First-principles data

Within strained cells' stresses (r2SCAN), tetragonal Sn₂ZnCdCu₄S₈ in P-42m, No. 111 is found to have a longitudinal modulus M passed to AMSET of 112 GPa.
Within r2SCAN with independent particles and HSEsol's gap, at 589 nm, orthorhombic Ga₃AsP₃H₃ in Cmc2₁, No. 36 (gap: own, wavelength: 589, thickness: 500) is found to have a sub-direct-gap refractive index n(589 nm) of 3.05 and an optical birefringence at λ = 589 nm (provided ħω is below the direct bandgap) of 0.020.
Sc2NiCu in Fm-3m was studied in r2SCAN+rVV10, where its net magnetization equals 0.00 Bohr magnetons per atom.
trigonal MgLi₂Se₂ in P3m1, No. 156 was studied in DD-RSH-CAM with spin-orbit coupling, where its calculated energy band gap equals 4.04 eV.
monoclinic Al₂Ag₆Ba in C2/m, No. 12 was studied in r2SCAN meta-GGA, where its calculated energy band gap equals 0.00 eV.
Within DFT (PBEsol), monoclinic CuAsP in P2₁/c, No. 14 is found to have a net magnetization of 0.00 Bohr magnetons per atom.
Within r2SCANh, triclinic Ga₄Au₃NaS₈ in P1, No. 1 is found to have a cell volume per atom of 22.9 Å³/atom.
tetragonal AlGa₄ in I4/m, No. 87 was studied in DFT (PBEsol), where its enthalpy of formation equals 0.03 eV/atom.
CaMg in Pm-3m was studied in DFT (PBEsol), where its calculated energy band gap equals 0.00 eV.
tetragonal BiSnIr₂TaHf in P-4m2, No. 115 was studied in Meep, on r2SCAN with the gap of HSE06, where its polarization extinction ratio (PER) of the wire grid at 365 nm equals 49.8 dB and its wire-grid polarizer transmittance at 365 nm equals 57 %.
cubic SnPdLi₂ in F-43m, No. 216 was studied in Meep, on r2SCAN, where its polarization extinction ratio (PER) of the wire grid at 365 nm equals 6.8 dB and its wire-grid polarizer transmittance at 365 nm equals 67 %.
Within r2SCAN meta-GGA, the (11-20) surface of La6Ni6P16S in R3m (no spin) is found to have a surface energy σ of 1.08 J m⁻².
Within r2SCAN meta-GGA, monoclinic AlBa₂LiS₄ in P2₁/m, No. 11 is found to have an enthalpy of formation of -1.99 eV/atom.
Within DFT (PBEsol), tetragonal Al₄Ga₂NiNa in P4/mmm, No. 123 is found to have a rigidity modulus of 37 GPa and a tensile modulus of 96 GPa.
Within r2SCAN+rVV10, orthorhombic YTe₂S in Cmcm, No. 63 is found to have an enthalpy of formation of -1.29 eV/atom.
Within r2SCAN+rVV10, monoclinic In₂ZnSeS₃ in P2/m, No. 10 is found to have a D_calc of 4.70 g/cm3, a decomposition energy ΔE_d (compound minus competing phases) of 13 meV atom⁻¹ and a cohesive energy of 3.50 eV/atom.
K2NaAlBi2 in Ibam was studied in r2SCAN+rVV10, where its cell volume per atom equals 33.6 Å³/atom.
Within r2SCAN meta-GGA, InGe2P in Cm is found to have a high-frequency relative permittivity of 13.03.
Within r2SCAN meta-GGA, ScMoReC3 in P63mc is found to have a rigidity modulus of 194 GPa and a tensile modulus of 482 GPa.
Within r2SCAN meta-GGA, monoclinic InCd₂Ag₃ in P2/c, No. 13 is found to have a bulk modulus K of 81 GPa.
Within r2SCAN meta-GGA, the (201) orthorhombic CrLaOS₂ surface in Pnma, No. 62 is found to have a surface energy σ of 0.98 J m⁻².
orthorhombic TiAlFeO₅ in Cmc2₁, No. 36 was studied in r2SCAN+U, at 300 K with vibrations, where its r2SCAN+U volume at 300 K including vibrational effects equals 10.91 Å³/atom.
Within r2SCAN+rVV10, from the Fermi surface, orthorhombic CuTiGe in Pnma, No. 62 is found to have a mean free-carrier plasma frequency ω_pl of 2.56 eV.
monoclinic Os₃ReBaSi₄ in Cm, No. 8 was studied in Meep, on r2SCAN, where its image contrast of the mask's dense lines equals 96.7 % and its mask-induced best-focus difference between two pitches equals 6.0 nm.